Computed values

crystal & symmetry & functional & result \\
\hline
BMg & Fmmm, #69 & DFT-r2SCAN & interband contribution to ε2 at 3 eV 19; interband contribution to ε2 at 5 eV 1.7 \\
Ti5TaN6 & C2/m & DFT-r2SCAN & interband contribution to ε2 at 3 eV 2.2; interband contribution to ε2 at 5 eV 4.9 \\
Au2Cu5Pd & I4/mmm, #139 & DFT-r2SCAN & interband contribution to ε2 at 0.5 eV 36; interband contribution to ε2 at 0.75 eV 32; interband contribution to ε2 at 1 eV 32; interband contribution to ε2 at 1.25 eV 20; interband contribution to ε2 at 1.5 eV 16; interband contribution to ε2 at 2 eV 13 \\
AlPtZr & P-62c, #190 & DFT-r2SCAN & interband contribution to ε2 at 3 eV 12; interband contribution to ε2 at 5 eV 11 \\
Pd2ZrIn & P63/mmc & DFT-r2SCAN & interband contribution to ε2 at 0.5 eV 34; interband contribution to ε2 at 0.75 eV 36; interband contribution to ε2 at 1 eV 19; interband contribution to ε2 at 1.25 eV 13; interband contribution to ε2 at 1.5 eV 7.7; interband contribution to ε2 at 2 eV 14 \\
Pd2Zn & Pnma, #62 & DFT-r2SCAN & interband contribution to ε2 at 0.5 eV 37; interband contribution to ε2 at 0.75 eV 39; interband contribution to ε2 at 1 eV 43; interband contribution to ε2 at 1.25 eV 43; interband contribution to ε2 at 1.5 eV 33; interband contribution to ε2 at 2 eV 20 \\
Ge12InNi4Yb7 & P4/m, #83 & DFT-r2SCAN & interband contribution to ε2 at 3 eV 17; interband contribution to ε2 at 5 eV 9.1 \\
Bi2Ga3In8 & C2/m, #12 & DFT-r2SCAN & interband contribution to ε2 at 3 eV 8.3; interband contribution to ε2 at 5 eV 2.1 \\
Au15Ba2Sn2 & R-3m, #166 & DFT-r2SCAN & interband contribution to ε2 at 0.5 eV 103; interband contribution to ε2 at 0.75 eV 59; interband contribution to ε2 at 1 eV 43; interband contribution to ε2 at 1.25 eV 27; interband contribution to ε2 at 1.5 eV 19; interband contribution to ε2 at 2 eV 12 \\
Ca2GeN & Cmcm, #63 & DFT-r2SCAN & interband contribution to ε2 at 3 eV 10; interband contribution to ε2 at 5 eV 5.3 \\
AuInZn11 & C2/m, #12 & DFT-r2SCAN & interband contribution to ε2 at 3 eV 8.1; interband contribution to ε2 at 5 eV 1.9 \\
AgPd2Sb2 & C2/m, #12 & DFT-r2SCAN & interband contribution to ε2 at 3 eV 7.4; interband contribution to ε2 at 5 eV 6.6 \\